First-principles data

* one cadmium atom on an unsupported 1H-MoSe2 monolayer with a pair of selenium vacancies stacked directly above one another in the two faces, adatom at its adsorption site, supercell with 79 sheet atoms: HSE06+rVV10 on r2SCAN+rVV10 geometries top filled electronic level, measured from the vacuum level on the side where the atom sits -5.13 eV, LUMO energy relative to the vacuum level on the atom's side -4.17 eV